DFT results

Task: estimate the HSE06 ΔSCF on r²SCAN geometries result for an In atom (with a share of the trapped electrons; neighbours O at 2.05, 2.20, 2.28 and 2.52 Å; nearest metal In at 2.97 Å; 1.61 Å from the defect) at an O vacancy with one H 4.1 Å away (charge -1; as H on metal; the missing O was bonded to 1 In and 2 Ga; the metals nearest to the vacant site are In at 1.6 Å, In at 1.6 Å, In at 2.9 Å, In at 3.2 Å and Ga at 3.5 Å) in amorphous In-Ga oxide (In:Ga = 2:1) (remark: not checked against measurements; a learned potential made the glass; metals trap two of the electrons, and in HSE06 such forms are almost never as stable as charge +1; without the cell's charged background, about 0.2 eV higher per unit of positive charge).
Answer: ΔBE(In 3d) relative to the In mean in the defect-free film -0.24 eV

Task: estimate the HSE06 ΔSCF on r²SCAN geometries result for an In atom (with a share of the trapped electrons; neighbours O at 2.06, 2.09, 2.14 and 2.24 Å; nearest metal Zn at 3.13 Å; 2.09 Å from the defect) at an O vacancy (charge 0; the missing O was bonded to 3 In and 1 Zn; nearest metals Zn at 1.9 Å, In at 1.9 Å, In at 2.1 Å, In at 2.3 Å and Ga at 3.3 Å) in amorphous indium gallium zinc oxide with an atomic ratio of In:Ga:Zn = 2:1:3 (remark: not checked against measurements; a learned potential made the glass).
Answer: ΔBE(In 3d) relative to the In mean in the defect-free film -0.10 eV

Task: estimate the LAK ΔSCF on r²SCAN geometries result for an In atom (with a share of the trapped electrons; neighbours O at 2.06, 2.08, 2.20 and 2.24 Å; nearest metal In at 3.01 Å; 1.96 Å from the defect) at an O vacancy (charge 0; the missing O was bonded to 3 In and 1 Ga; nearest metals In at 1.7 Å, In at 2.0 Å, Ga at 2.4 Å, In at 2.7 Å and In at 3.6 Å) in non-crystalline In-Ga oxide of metal composition In:Ga = 3:1 (remark: not checked against measurements; a learned potential made the glass).
Answer: ΔBE(In 3d) relative to the In mean in the defect-free film -0.45 eV

Task: estimate the HSE06 ΔSCF on r²SCAN geometries result for an In atom (with a share of the trapped electrons; neighbours O at 2.07, 2.22, 2.27 and 2.46 Å; nearest metal In at 2.87 Å; 2.97 Å from the defect) at interstitial H (charge -1; as a hydroxyl; nearest metals Zn at 2.5 Å, In at 2.8 Å, In at 3.0 Å, In at 3.1 Å and Zn at 3.2 Å) in amorphous indium gallium zinc oxide with an atomic ratio of In:Ga:Zn = 2:1:2 (remark: not checked against measurements; a learned potential made the glass; metals trap two of the electrons, and in HSE06 such forms are almost never as stable as charge +1; without the cell's charged background, about 0.2 eV higher per unit of positive charge).
Answer: ΔBE(In 3d) relative to the In mean in the defect-free film -0.43 eV

Task: estimate the HSE06 ΔSCF on r²SCAN geometries result for an In atom (with a share of the trapped electrons; neighbours O at 2.14, 2.15 and 2.20 Å; nearest metal Ga at 2.77 Å; 1.7 Å from the defect) at an O vacancy holding one H (charge -1; as H on metal; the missing O was bonded to 2 In and 1 Ga; nearest metals Ga at 1.6 Å, In at 1.7 Å, In at 2.4 Å, Zn at 3.3 Å and Zn at 3.7 Å) in amorphous indium gallium zinc oxide with an atomic ratio of In:Ga:Zn = 5:1:6 (remark: not checked against measurements; a learned potential made the glass; it may ionize in a larger cell; metals trap two of the electrons, and in HSE06 such forms are almost never as stable as charge +1; without the cell's charged background, about 0.2 eV higher per unit of positive charge).
Answer: ΔBE(In 3d) relative to the In mean in the defect-free film -0.44 eV

Task: estimate the PBEsol ΔSCF on HSE06 geometries result for an In atom (bonded to 5 O at 2.20 to 2.46 Å and 1 Al at 2.89 Å; 1.8 Å from the defect's centre; 1.0 Å into the amorphous In3GaZn2O8 from the interface) at an O vacancy (charge 0; 0.6 Å into the amorphous In3GaZn2O8 from the interface) in a stack of amorphous Al2O3 film on amorphous In3GaZn2O8 (remark: atoms' shifts narrowly missed their lab check; one small model of the interface).
Answer: In 3d core-level shift with respect to the mean binding energy in the interior of a-In3GaZn2O8 without the defect -0.16 eV, In 3d binding energy shift due to initial-state effects, relative to the line averaged over the interior of the amorphous In3GaZn2O8 before the defect is introduced 0.17 eV and total minus initial-state In 3d BE shift, both measured from the mean line inside the amorphous In3GaZn2O8 with the defect absent -0.33 eV

Q: What does r²SCAN ΔSCF give for an In atom (neighbours O at 2.07, 2.09, 2.09 and 2.12 Å; nearest metal In at 3.21 Å; 2.21 Å from the defect) at an O vacancy (charge +2; the missing O was bonded to 3 In; nearest metals In at 2.2 Å, In at 2.4 Å, In at 2.7 Å, Zn at 2.9 Å and In at 3.4 Å) in non-crystalline In-Zn oxide of metal composition In:Zn = 5:1 (remark: not checked against measurements; a learned potential made the glass; without the cell's charged background, about 0.2 eV higher per unit of positive charge)?
A: The ΔBE(In 3d) relative to the In mean in the defect-free film is 0.74 eV.

Task: estimate the HSE06 ΔSCF on r²SCAN geometries result for an In atom (neighbours O at 2.04, 2.04, 2.10, 2.20 and 2.59 Å; nearest metal Zn at 3.00 Å; 2.74 Å from the defect) at an O vacancy (charge +2; the missing O was bonded to 4 In; nearest metals In at 2.6 Å, In at 2.7 Å, In at 2.7 Å, In at 2.8 Å and Zn at 3.4 Å) in amorphous In-Zn oxide (In:Zn = 1:1) (remark: not checked against measurements; a learned potential made the glass; includes a lasting rearrangement of the glass; without the cell's charged background, about 0.2 eV higher per unit of positive charge).
Answer: ΔBE(In 3d) relative to the In mean in the defect-free film 0.55 eV